With PBE+D3(BJ), we obtain for In3Se2S [Cm] an avg. interlayer spacing of 8.194 Å.
Calculations on Sn2GeSeTe2(11-20) [P3m1] (thickness t = 4.3 Å) with HSE06@PBE yield a calculated direct gap Eg,dir of 1.615 eV.
With PBE, we obtain for the (010) surface of InGa2AlP4 [Cm] (9.9 Å film) an average nearest-neighbor distance of 2.385 Å, a slab thickness d between the centres of the outermost atoms of 8.622 Å and a shortest nearest-neighbor distance of 2.331 Å.
With PBE+rVV10L, we obtain for a sheet of ZrTe2 [P-3m1] (3 layers) a density of states N(E) averaged over approximately EF ± 0.2 eV of 0.330 states/eV per atom.
With PBEsol, we obtain for HfZr3O8 [C222] an electron effective mass m* of 0.61 m₀.
With PBE, we obtain for titanium-site bismuth (Bi(Ti)) (site 1 of 2) in WTi3O8 [Cmmm] (site fraction 1/6) a highest spin moment of any atom of 0.356 μB.
In experiments on In (I4/mmm), the mean surface energy is 0.6 J/m². With MACE-MPA-0 (machine-learned potential), we obtain for the (111) surface of In [Im-3m] (5.5 Å film) a surface energy per unit area of 0.4 J/m^2.
Calculations on a neutral germanium antisite on the carbon site (Ge(C)) (site 2 of 2) in GeSi9C2 [Pm] (simulation box of 24 atoms) with PBEsol yield an avg. 1NN radial relaxation around the defect (+ outward, − inward) of 0.299 Å and a max. displacement of host atoms of 0.330 Å.
Calculations on GeSiO4 [P-421m] with LDA yield a volume per atom of 8 A^3/atom.
With PET-OMat-S (machine-learned potential), we obtain for a neutral H interstitial in AlBNAs [Cm] (under -1.5% of biaxial strain in the (10-10) plane (on the ordered crystal's own axes), 36-atom cell, from the pure elements) a defect formation enthalpy ΔHf of 0.8 eV.
Calculations on a two-dimensional (2D) nanosheet of Ge5SiAsP5 with PBE+D3(BJ) (remark: doubtful) yield an electron affinity χ of 4.3 eV.
Calculations on SnSi4GeN8 [Pm] with r²SCAN yield an electron effective mass m* of 0.45 m₀.
With PBE+D3(BJ), we obtain for a two-dimensional (2D) nanosheet of tetragonal barium tetrafluorostannate (2L) an average nearest-neighbor distance of 2.347 Å, a thickness t measured between outermost atomic centres of 19.22 Å and an avg. interlayer spacing of 10.93 Å.
With PBE+D3(BJ), we obtain for a sheet of MoSSe [Imm2] (2 layers) an average nearest-neighbor distance of 2.441 Å, a thickness t measured between outermost atomic centres of 9.674 Å and an avg. interlayer spacing of 6.253 Å.
Calculations on a (110) film of WGeSi (about 14 Å thick, with Ti for the outermost Ge) with r²SCAN yield a magnetization M of 0.2 Bohr magnetons per atom.
With PBE, we obtain for SnTiSiO6 [P1] a theoretical density of 3.147 g/cm^3, an average nearest-neighbor distance of 1.736 Å, a cell length a of 5.279 Å, a lattice parameter b of 5.395 Å, a lattice constant c of 5.968 Å and an average distance between Si and its 4 nearest neighbours of 1.650 Å.